Relaxed structures from a DFT study of a neutral Cd atom on Ga's site in clean GaAs(110)

They can include metastable forms and reference structures, such as a clean host or a free molecule. Learned potentials proposed many of the starting structures, and made any amorphous part.

A slab (As54CdGa53H12, net moment 1 μB), relaxed in r2SCAN+rVV10 with the first 24 atoms held:
120
Lattice="11.9806 0 0 0 11.2954 0 0 0 30" pbc="T T F"
H 0 0.529 6.033
H 3.994 0.529 6.033
H 7.987 0.529 6.033
H 1.997 3.73 6
H 5.99 3.73 6
H 9.984 3.73 6
H 0 6.176 6.033
H 3.994 6.176 6.033
H 7.987 6.176 6.033
H 1.997 9.378 6
H 5.99 9.378 6
H 9.984 9.378 6
As 0 1.412 7.282
As 3.994 1.412 7.282
As 7.987 1.412 7.282
Ga 1.997 2.824 7.282
Ga 5.99 2.824 7.282
Ga 9.984 2.824 7.282
As 0 7.06 7.282
As 3.994 7.06 7.282
As 7.987 7.06 7.282
Ga 1.997 8.472 7.282
Ga 5.99 8.472 7.282
Ga 9.984 8.472 7.282
Ga 0 5.565 9.231
Ga 3.993 5.566 9.231
Ga 7.987 5.566 9.232
Ga 0 11.214 9.232
Ga 3.993 11.215 9.234
Ga 7.987 11.213 9.231
As 1.997 4.154 9.301
As 5.99 4.154 9.299
As 9.984 4.155 9.299
As 1.997 9.803 9.299
As 5.99 9.802 9.301
As 9.984 9.802 9.3
As 0 1.326 11.243
As 3.994 1.325 11.249
As 7.987 1.325 11.243
As 0.001 6.972 11.243
As 3.993 6.973 11.243
As 7.986 6.974 11.243
Ga 1.997 2.737 11.283
Ga 5.99 2.737 11.279
Ga 9.983 2.737 11.279
Ga 1.997 8.385 11.278
Ga 5.989 8.385 11.281
Ga 9.984 8.384 11.279
Ga 0.001 5.564 13.249
Ga 3.994 5.565 13.249
Ga 7.986 5.565 13.249
Ga 0 11.213 13.249
Ga 7.986 11.209 13.247
As 1.998 4.152 13.269
As 5.99 4.152 13.264
As 9.983 4.154 13.263
As 1.997 9.801 13.262
As 5.989 9.799 13.268
As 9.984 9.799 13.264
Ga 3.993 11.213 13.258
Ga 9.98 2.735 15.248
As 0 1.329 15.251
As 3.994 1.323 15.268
As 7.985 1.322 15.251
Ga 1.999 2.738 15.261
Ga 5.989 2.736 15.252
As 0.002 6.973 15.253
As 3.993 6.973 15.253
As 7.986 6.975 15.254
Ga 1.998 8.389 15.251
Ga 5.988 8.386 15.26
Ga 9.985 8.384 15.253
As 5.987 4.151 17.238
As 9.978 4.156 17.231
As 1.999 9.811 17.234
As 9.99 9.806 17.237
As 1.999 4.151 17.253
Ga 0 5.558 17.255
Ga 3.994 5.567 17.262
Ga 7.979 5.568 17.263
As 5.988 9.805 17.25
Ga 0.002 11.222 17.261
Ga 3.997 11.226 17.293
Ga 7.988 11.214 17.262
Ga 2.005 2.737 19.244
Ga 9.989 2.74 19.213
Ga 5.987 2.76 19.245
Ga 1.977 8.377 19.2
Ga 5.979 8.398 19.243
Ga 9.989 8.381 19.213
As 0.003 1.317 19.276
As 3.999 1.317 19.319
As 7.984 1.333 19.26
As 11.979 6.946 19.266
As 3.983 6.969 19.267
As 7.986 6.98 19.263
As 6.027 4.213 21.202
As 9.997 4.2 21.199
As 1.974 9.793 21.195
As 5.971 9.84 21.246
As 9.976 9.807 21.217
As 2.023 4.137 21.269
Ga 0.036 5.583 21.337
Ga 4.012 5.595 21.329
Ga 7.997 5.624 21.331
Ga 7.988 11.242 21.31
Ga 11.968 11.226 21.329
Ga 3.943 11.237 21.399
Ga 1.948 2.283 22.844
Ga 10.042 2.367 22.755
Ga 1.994 7.988 22.794
Ga 5.992 7.996 22.802
Ga 9.989 7.984 22.801
Cd 5.639 2.435 23.01
As 8.018 1.289 23.355
As 11.931 1.126 23.493
As 0.004 6.8 23.485
As 3.995 6.811 23.479
As 7.991 6.814 23.492
As 3.728 0.913 23.643

A slab (As54CdGa53H12, net moment 0.8 μB), relaxed in r2SCAN+rVV10 with the first 24 atoms held:
120
Lattice="11.9806 0 0 0 11.2954 0 0 0 30" pbc="T T F"
H 0 0.529 6.033
H 3.994 0.529 6.033
H 7.987 0.529 6.033
H 1.997 3.73 6
H 5.99 3.73 6
H 9.984 3.73 6
H 0 6.176 6.033
H 3.994 6.176 6.033
H 7.987 6.176 6.033
H 1.997 9.378 6
H 5.99 9.378 6
H 9.984 9.378 6
As 0 1.412 7.282
As 3.994 1.412 7.282
As 7.987 1.412 7.282
Ga 1.997 2.824 7.282
Ga 5.99 2.824 7.282
Ga 9.984 2.824 7.282
As 0 7.06 7.282
As 3.994 7.06 7.282
As 7.987 7.06 7.282
Ga 1.997 8.472 7.282
Ga 5.99 8.472 7.282
Ga 9.984 8.472 7.282
Ga 0 5.567 9.233
Ga 3.993 5.568 9.233
Ga 7.987 5.567 9.233
Ga 0 11.215 9.233
Ga 3.993 11.214 9.232
Ga 7.987 11.215 9.233
As 1.997 4.156 9.299
As 5.99 4.156 9.298
As 9.984 4.155 9.299
As 1.997 9.802 9.301
As 5.99 9.802 9.301
As 9.984 9.803 9.3
As 0 1.327 11.244
As 3.994 1.326 11.241
As 7.987 1.327 11.244
As 0 6.975 11.243
As 3.993 6.975 11.244
As 7.987 6.975 11.243
Ga 1.997 2.74 11.28
Ga 5.99 2.74 11.28
Ga 9.984 2.74 11.282
Ga 1.996 8.388 11.286
Ga 5.991 8.388 11.286
Ga 9.984 8.389 11.283
As 1.997 4.156 13.262
As 5.99 4.156 13.262
As 9.984 4.155 13.266
Ga 0 5.571 13.254
Ga 3.993 5.571 13.255
Ga 7.987 5.57 13.254
As 1.997 9.802 13.271
As 5.99 9.802 13.271
As 9.984 9.807 13.266
Ga 0.002 11.218 13.256
Ga 3.993 11.218 13.252
Ga 7.985 11.218 13.256
As 0.002 1.328 15.259
As 3.993 1.329 15.252
As 7.985 1.328 15.259
Ga 1.998 2.745 15.258
Ga 5.989 2.745 15.258
Ga 9.984 2.74 15.258
As 3.993 6.981 15.255
As 7.989 6.984 15.252
As 11.979 6.984 15.253
Ga 1.998 8.398 15.274
Ga 5.989 8.398 15.274
Ga 9.984 8.398 15.262
As 1.99 4.176 17.229
As 5.997 4.176 17.229
As 9.984 4.153 17.242
As 9.984 9.81 17.249
Ga 3.993 5.584 17.275
Ga 7.995 5.58 17.265
Ga 11.972 5.58 17.266
As 2.003 9.814 17.261
As 5.984 9.814 17.26
Ga 0.004 11.223 17.28
Ga 3.993 11.249 17.294
Ga 7.983 11.223 17.28
Ga 2.005 2.75 19.211
Ga 9.983 2.727 19.228
Ga 5.981 2.75 19.211
Ga 9.983 8.394 19.241
As 0.008 1.314 19.287
As 7.979 1.314 19.287
As 3.994 1.356 19.271
As 0 6.968 19.272
As 3.993 6.983 19.277
As 7.987 6.968 19.271
Ga 1.993 8.412 19.269
Ga 5.993 8.412 19.269
As 1.999 4.171 21.208
As 5.986 4.171 21.208
As 9.983 4.164 21.215
As 9.984 9.814 21.241
Ga -0.001 5.584 21.334
Ga 3.993 5.596 21.332
Ga 7.986 5.585 21.334
As 1.966 9.801 21.273
As 6.021 9.801 21.272
Ga -0.001 11.223 21.364
Ga 7.987 11.224 21.363
Cd 3.993 0.114 21.64
Ga 9.983 2.34 22.807
Ga 1.963 7.959 22.807
Ga 6.02 7.959 22.807
Ga 9.983 7.968 22.808
Ga 2.023 2.437 22.91
Ga 5.962 2.437 22.91
As 0.012 1.187 23.481
As 7.973 1.186 23.481
As 3.992 6.803 23.473
As 8.005 6.76 23.498
As 11.96 6.759 23.499
As 3.993 1.504 23.893

A slab (As54CdGa53H12, net moment 0.8 μB), relaxed in r2SCAN+rVV10 with the first 24 atoms held:
120
Lattice="11.9806 0 0 0 11.2954 0 0 0 30" pbc="T T F"
H 0 0.529 6.033
H 3.994 0.529 6.033
H 7.987 0.529 6.033
H 1.997 3.73 6
H 5.99 3.73 6
H 9.984 3.73 6
H 0 6.176 6.033
H 3.994 6.176 6.033
H 7.987 6.176 6.033
H 1.997 9.378 6
H 5.99 9.378 6
H 9.984 9.378 6
As 0 1.412 7.282
As 3.994 1.412 7.282
As 7.987 1.412 7.282
Ga 1.997 2.824 7.282
Ga 5.99 2.824 7.282
Ga 9.984 2.824 7.282
As 0 7.06 7.282
As 3.994 7.06 7.282
As 7.987 7.06 7.282
Ga 1.997 8.472 7.282
Ga 5.99 8.472 7.282
Ga 9.984 8.472 7.282
Ga 0 5.568 9.234
Ga 3.993 5.569 9.234
Ga 7.987 5.569 9.234
Ga 0 11.216 9.234
Ga 3.993 11.214 9.234
Ga 7.987 11.214 9.234
As 1.997 4.155 9.3
As 5.99 4.157 9.294
As 9.983 4.155 9.3
As 1.996 9.802 9.299
As 5.99 9.801 9.301
As 9.984 9.802 9.299
As 0 1.332 11.242
As 3.995 1.324 11.245
As 7.986 1.324 11.245
As 0 6.972 11.246
As 3.993 6.975 11.246
As 7.988 6.976 11.246
Ga 2.001 2.74 11.283
Ga 5.99 2.74 11.27
Ga 9.979 2.74 11.283
Ga 1.995 8.389 11.283
Ga 5.99 8.389 11.287
Ga 9.985 8.389 11.283
As 5.99 4.152 13.247
Ga 0 5.555 13.249
As 2.001 4.149 13.271
As 9.979 4.149 13.271
Ga 3.995 5.57 13.258
Ga 7.985 5.57 13.258
As 1.993 9.81 13.262
As 5.99 9.806 13.271
As 9.987 9.81 13.262
Ga 0 11.227 13.253
Ga 3.994 11.223 13.265
Ga 7.986 11.223 13.265
As 3.983 6.994 15.25
Ga 1.979 8.387 15.246
Ga 10.001 8.387 15.246
As 0 1.331 15.262
As 4 1.329 15.271
As 7.98 1.329 15.271
Ga 2.003 2.741 15.272
Ga 9.977 2.741 15.272
Ga 5.99 2.769 15.26
As 0 6.955 15.251
As 7.997 6.995 15.25
Ga 5.99 8.398 15.27
As 5.99 4.221 17.185
As 1.981 9.784 17.234
As 9.999 9.784 17.234
As 2.008 4.161 17.256
As 9.972 4.161 17.256
Ga -0.001 5.56 17.277
Ga 4 5.594 17.267
Ga 7.98 5.594 17.267
As 5.99 9.812 17.256
Ga -0.001 11.223 17.279
Ga 3.969 11.207 17.285
Ga 8.01 11.207 17.285
Ga 2.001 2.736 19.245
Ga 9.978 2.736 19.245
Ga 1.996 8.384 19.238
Ga 5.99 8.398 19.248
Ga 9.983 8.384 19.238
As -0.001 1.337 19.278
As 3.909 1.252 19.29
As 8.071 1.252 19.29
Cd 5.989 2.783 19.322
As -0.001 6.957 19.284
As 3.996 6.965 19.303
As 7.983 6.965 19.303
As 2.01 4.189 21.243
As 9.969 4.189 21.243
As 1.974 9.803 21.241
As 5.989 9.844 21.235
As 10.005 9.803 21.24
Ga 3.961 11.232 21.35
Ga 8.017 11.232 21.35
Ga -0.001 11.252 21.331
As 5.99 4.294 21.427
Ga -0.001 5.592 21.358
Ga 3.982 5.653 21.426
Ga 7.998 5.653 21.427
Ga 2 2.351 22.811
Ga 5.989 2.388 22.848
Ga 9.979 2.351 22.811
Ga 5.989 8.048 22.847
Ga 1.97 8.016 22.854
Ga 10.008 8.017 22.854
As -0.001 1.167 23.477
As 3.992 1.166 23.482
As 7.986 1.167 23.482
As 11.979 6.789 23.514
As 3.976 6.895 23.559
As 8.002 6.896 23.559

A slab (As54CdGa53H12, net moment 0.7 μB), relaxed in r2SCAN+rVV10 with the first 24 atoms held:
120
Lattice="11.9806 0 0 0 11.2954 0 0 0 30" pbc="T T F"
H 0 0.529 6.033
H 3.994 0.529 6.033
H 7.987 0.529 6.033
H 1.997 3.73 6
H 5.99 3.73 6
H 9.984 3.73 6
H 0 6.176 6.033
H 3.994 6.176 6.033
H 7.987 6.176 6.033
H 1.997 9.378 6
H 5.99 9.378 6
H 9.984 9.378 6
As 0 1.412 7.282
As 3.994 1.412 7.282
As 7.987 1.412 7.282
Ga 1.997 2.824 7.282
Ga 5.99 2.824 7.282
Ga 9.984 2.824 7.282
As 0 7.06 7.282
As 3.994 7.06 7.282
As 7.987 7.06 7.282
Ga 1.997 8.472 7.282
Ga 5.99 8.472 7.282
Ga 9.984 8.472 7.282
Ga 3.993 5.569 9.237
Ga 7.989 5.569 9.234
Ga 11.979 5.569 9.234
Ga 0.004 11.215 9.234
Ga 3.993 11.212 9.22
Ga 7.983 11.215 9.234
As 1.995 4.156 9.3
As 5.992 4.156 9.3
As 9.984 4.152 9.303
As 1.997 9.799 9.301
As 5.989 9.799 9.301
As 9.984 9.807 9.298
As 0.004 1.319 11.249
As 3.993 1.326 11.215
As 7.982 1.319 11.249
As 3.993 6.977 11.249
As 7.992 6.982 11.242
As 11.975 6.981 11.242
Ga 1.997 2.741 11.284
Ga 5.988 2.741 11.284
Ga 9.983 2.725 11.279
Ga 1.996 8.393 11.293
Ga 5.99 8.393 11.293
Ga 9.983 8.399 11.284
Ga 8.006 5.564 13.24
Ga 11.96 5.563 13.241
Ga 3.992 11.24 13.235
As 9.983 4.129 13.265
As 1.984 4.173 13.258
As 6.002 4.174 13.257
Ga 3.992 5.574 13.263
As 2.002 9.801 13.282
As 5.984 9.801 13.281
As 9.983 9.802 13.278
Ga 0.005 11.214 13.267
Ga 7.98 11.214 13.267
As 3.993 1.393 15.166
Ga 5.985 2.762 15.249
As 0.009 1.326 15.272
As 7.976 1.326 15.272
Ga 9.982 2.729 15.274
Ga 1.999 2.761 15.251
As 8.003 6.946 15.252
As 11.963 6.945 15.252
As 3.992 6.979 15.267
Ga 1.969 8.369 15.272
Ga 6.015 8.369 15.272
Ga 9.982 8.386 15.274
As 2.001 4.154 17.266
As 5.983 4.154 17.265
As 9.982 4.153 17.261
Ga 0.001 5.569 17.29
Ga 3.992 5.579 17.284
Ga 7.981 5.569 17.29
As 1.91 9.732 17.255
As 6.076 9.732 17.254
As 9.982 9.807 17.257
Cd 3.992 11.241 17.302
Ga 7.986 11.204 17.285
Ga 11.978 11.204 17.285
Ga 9.981 8.392 19.245
As 0.01 1.333 19.285
As 7.973 1.333 19.285
Ga 9.981 2.742 19.255
Ga 2.003 2.779 19.294
Ga 5.98 2.779 19.294
As 7.997 6.948 19.318
As 11.965 6.947 19.318
As 3.991 6.975 19.296
Ga 1.974 8.384 19.252
Ga 6.006 8.384 19.252
As 3.992 1.4 19.413
As 9.981 9.845 21.232
As 2.007 9.85 21.24
As 5.975 9.85 21.24
As 1.98 4.21 21.292
As 6.002 4.21 21.292
As 9.981 4.165 21.271
Ga 0.004 11.261 21.347
Ga 7.978 11.26 21.347
Ga 3.991 0.011 21.423
Ga 3.991 5.619 21.371
Ga 8.004 5.61 21.399
Ga 11.958 5.61 21.399
Ga 9.98 2.333 22.843
Ga 1.991 8.029 22.823
Ga 5.989 8.029 22.823
Ga 9.981 8.04 22.832
Ga 2.002 2.367 22.861
Ga 5.978 2.366 22.861
As 0.004 1.159 23.508
As 7.976 1.159 23.508
As 3.991 6.852 23.509
As 7.991 6.86 23.524
As 11.971 6.86 23.524
As 3.99 1.197 23.598

A slab (As54CdGa53H12, net moment 0.7 μB), relaxed in r2SCAN+rVV10 with the first 24 atoms held:
120
Lattice="11.9806 0 0 0 11.2954 0 0 0 30" pbc="T T F"
H 0 0.529 6.033
H 3.994 0.529 6.033
H 7.987 0.529 6.033
H 1.997 3.73 6
H 5.99 3.73 6
H 9.984 3.73 6
H 0 6.176 6.033
H 3.994 6.176 6.033
H 7.987 6.176 6.033
H 1.997 9.378 6
H 5.99 9.378 6
H 9.984 9.378 6
As 0 1.412 7.282
As 3.994 1.412 7.282
As 7.987 1.412 7.282
Ga 1.997 2.824 7.282
Ga 5.99 2.824 7.282
Ga 9.984 2.824 7.282
As 0 7.06 7.282
As 3.994 7.06 7.282
As 7.987 7.06 7.282
Ga 1.997 8.472 7.282
Ga 5.99 8.472 7.282
Ga 9.984 8.472 7.282
Ga 3.993 5.571 9.24
Ga 8.003 5.564 9.225
Ga 11.963 5.563 9.225
Ga 0.005 11.213 9.239
Ga 3.993 11.228 9.224
Ga 7.981 11.213 9.239
As 9.984 4.135 9.305
As 1.983 4.173 9.291
As 6.004 4.174 9.29
As 2 9.795 9.31
As 5.987 9.796 9.309
As 9.984 9.8 9.307
As 3.994 1.391 11.153
As 8.003 6.946 11.244
As 11.963 6.946 11.243
As 0.01 1.32 11.259
As 7.976 1.32 11.258
Ga 9.983 2.721 11.294
Ga 2 2.756 11.268
Ga 5.985 2.757 11.266
As 3.992 6.976 11.255
Ga 1.97 8.368 11.293
Ga 6.013 8.368 11.292
Ga 9.982 8.385 11.295
As 2.001 4.145 13.285
As 5.984 4.145 13.284
As 9.983 4.141 13.283
Ga 0 5.559 13.27
Ga 3.992 5.571 13.266
Ga 7.982 5.559 13.27
As 1.912 9.725 13.281
As 6.076 9.725 13.28
As 9.983 9.802 13.283
Ga -0.001 11.196 13.268
Cd 3.992 11.238 13.277
Ga 7.985 11.197 13.267
As 0.01 1.332 15.27
As 7.974 1.332 15.27
Ga 9.981 2.732 15.28
Ga 1.999 2.77 15.314
Ga 5.982 2.77 15.315
As 3.991 6.982 15.274
As 8 6.954 15.292
As 11.963 6.952 15.293
Ga 1.97 8.377 15.278
Ga 6.008 8.378 15.279
Ga 9.981 8.39 15.276
As 3.992 1.402 15.389
As 9.981 4.149 17.277
As 1.981 4.193 17.293
As 6.002 4.194 17.293
Ga 3.99 5.592 17.293
Ga 8.002 5.585 17.319
Ga 11.959 5.584 17.319
As 2.002 9.819 17.262
As 5.98 9.819 17.262
As 9.982 9.818 17.264
Ga 0.003 11.23 17.285
Ga 7.979 11.23 17.285
Ga 3.99 11.261 17.332
As 0.002 1.329 19.303
As 7.979 1.329 19.304
Ga 9.98 2.745 19.266
Ga 1.996 2.761 19.269
Ga 5.985 2.761 19.268
As 3.991 6.989 19.305
As 7.99 6.995 19.316
As 11.973 6.995 19.316
Ga 1.995 8.417 19.256
Ga 5.986 8.417 19.257
Ga 9.981 8.422 19.264
As 3.991 1.333 19.356
As 1.992 4.197 21.27
As 5.989 4.197 21.27
As 9.981 4.193 21.26
As 1.996 9.843 21.269
As 5.984 9.843 21.269
As 9.981 9.85 21.268
Ga 3.99 5.619 21.369
Ga 7.986 5.619 21.375
Ga 11.975 5.619 21.375
Ga 0.001 11.266 21.373
Ga 3.99 11.269 21.414
Ga 7.98 11.266 21.373
Ga 9.98 2.369 22.84
Ga 1.991 8.012 22.842
Ga 5.989 8.012 22.842
Ga 9.98 8.018 22.841
Ga 1.996 2.373 22.853
Ga 5.983 2.373 22.853
As 7.983 1.186 23.521
As 11.978 1.186 23.521
As 3.99 6.83 23.52
As 7.987 6.832 23.525
As 11.974 6.831 23.525
As 3.99 1.196 23.559
